Ba<sub>4</sub>In<sub>2</sub>Te<sub>2</sub>Se<sub>5</sub> (space group No. 127), Te vacancy | DD-RSH-CAM (remark: further charges may be stable) | (0/2+) level relative to the valence band maximum 0.94 eV | (0/2+) level's depth below the conduction band minimum 2.14 eV | (1-/0) level relative to the valence band maximum 2.34 eV | (1-/0) level's depth below the conduction band minimum 0.74 eV | (2-/1-) level relative to the valence band maximum 2.35 eV | (2-/1-) level's depth below the conduction band minimum 0.73 eV
Cd2TeSe (space group I-42d), Sm on Cd's site, in the growth that favours it most | r2SCAN+rVV10 with HSE06 band edges | formation energy E<sub>f</sub> of the defect with charge +1 for a Fermi level at the top of the valence band 0.31 eV | formation energy E<sub>f</sub> of the defect with charge 0 for a Fermi level at the top of the valence band 1.76 eV
TaNS (space group No. 166), (0001) surface plane, S termination above Ta, from the bulk band edges | r2SCAN+rVV10 | IP 6.66 eV
GaAlSb2 (space group P-4m2), (001) surface, ending in half a plane of Ga over Sb | r2SCAN+rVV10 | displacement of surface gallium atoms away from the middle of the slab -1.36 Å
chalcopyrite ZnSiSb<sub>2</sub>, C atom occupying a Sb lattice site, in the growth regime where the defect forms most readily | r2SCAN+rVV10 with HSE06 band edges | formation energy with the Fermi level at midgap 2.21 eV
trirutile magnesium bismuthate, Bi vacancy | r2SCAN with HSE06 band edges (remark: further charges may be stable) | N<sub>unpaired</sub> (q = +3) 0.00 | N<sub>unpaired</sub> (q = +2) 1
ZnSi<sub>0.375</sub>Ge<sub>0.625</sub>N<sub>2</sub> (space group No. 33), statistically disordered mixed crystal | r2SCAN | cell volume per atom 10.9 Å3/atom
Sc<sub>2</sub>GeSe<sub>4</sub> (space group No. 227), Mg atom occupying a Sc lattice site | r2SCAN+rVV10 with HSE06 band edges | (1-/0) level relative to the valence band maximum 0.01 eV | (1-/0) level's depth below the conduction band minimum 1.23 eV
K2LiGaF6 (space group Fm-3m), K on Li's site, in the growth that favours it most | r2SCAN with HSE06 band edges (remark: further charges may be stable) | formation energy with the Fermi level at midgap 2.05 eV
ordered BaZr<sub>0.75</sub>Ti<sub>0.25</sub>O<sub>3</sub> (space group No. 123), (101) surface plane, a half-occupied layer of BaO termination above ZrO<sub>2</sub>, BaO and TiO<sub>2</sub>, from the bulk band edges | r2SCAN | IP 4.93 eV
As<sub>2</sub>Se<sub>3</sub> (arsenic triselenide) (space group No. 62), Ge atom occupying an As lattice site, 4c site at fractional coordinates (0.05, 0.25, 0.17), growth optimized for forming this defect | r2SCAN+rVV10 with HSE06 band edges (remark: The perfect crystal gains by a distortion that a defect or a carrier set off in another calculation, so it is probably unstable at 0 K, and these numbers are for the undistorted form) | formation energy E<sub>f</sub> of the defect with charge +1 for a Fermi level at the top of the valence band 0.26 eV | formation energy E<sub>f</sub> of the defect with charge 0 for a Fermi level at the top of the valence band 1.09 eV | formation energy E<sub>f</sub> of the defect with charge -1 for a Fermi level at the top of the valence band 1.11 eV
TbPtSb (terbium platinum antimonide) (space group No. 216), Sb vacancy | r2SCAN with HSE06 band edges (remark: further charges may be stable) | N<sub>unpaired</sub> (q = +1) 0.00 | N<sub>unpaired</sub> (q = 0) 1
ScHf<sub>3</sub>N<sub>4</sub> (scandium hafnium nitride) (space group No. 221), (210) surface plane, Hf<sub>2</sub>N<sub>2</sub> termination above ScHfN<sub>2</sub> | r2SCAN | electron work function 2.54 eV
tetragonal perovskite strontium zirconate, (101) surface plane, a half-occupied layer of SrO termination above O, from the bulk band edges | HSE06 | IP 7.26 eV
CuZnF<sub>4</sub> (copper zinc fluoride) (space group No. 15), (010) surface plane, 4 F termination above Zn | r2SCAN | displacement of surface fluorine atoms away from the middle of the slab -0.03 Å
Ru<sub>2</sub>CrGe (ruthenium chromium germanide) (space group No. 225), (100) surface plane, 2 Ru termination above CrGe | r2SCAN | electron work function 4.08 eV
TbPd2Si2 (space group I4/mmm), (103) surface, ending in Pd over Si | r2SCAN | electron work function 4.13 eV
ordered InTe<sub>0.5</sub>Se<sub>0.5</sub> (space group No. 187) | r2SCAN+rVV10 | heat of formation -0.53 eV per atom
CaCu5-type EuCu<sub>5</sub> | r2SCAN | cell volume per atom 15.2 Å3/atom
As<sub>2</sub>SeS<sub>2</sub> (space group No. 14), interstitial S, in the growth regime where the defect forms most readily | r2SCAN+rVV10 with HSE06 band edges | formation energy with the Fermi level at midgap 0.81 eV
monoclinic Cu<sub>2</sub>SiS<sub>3</sub>, antisite Si on the Cu sublattice, 4a (0, 0.09, 0) | HSE06 (remark: further charges may be stable) | (1+/3+) level relative to the valence band maximum 0.22 eV | (1+/3+) level's depth below the conduction band minimum 2.23 eV | (1-/1+) level relative to the valence band maximum 1.32 eV | (1-/1+) level's depth below the conduction band minimum 1.14 eV
ordered Hf<sub>0.5</sub>Zr<sub>0.5</sub>O<sub>2</sub> (space group No. 7), pair made of a H interstitial and a F atom occupying an O lattice site, alloy with ordered site occupancy | HSE06 (remark: shallow levels aren't counted) | highest charge state in which the defect is stable 2 e | most negative stable charge state -2 e
Ag<sub>2</sub>MgSiSe<sub>3</sub>S (space group No. 8), Sr atom occupying an Ag lattice site | r2SCAN with HSE06 band edges | (0/1+) level relative to the valence band maximum 1.86 eV | (0/1+) level's depth below the conduction band minimum 0.04 eV
La1.25Gd0.75O3 (space group Ia-3), random alloy | r2SCAN | cell volume per atom 17.4 Å3/atom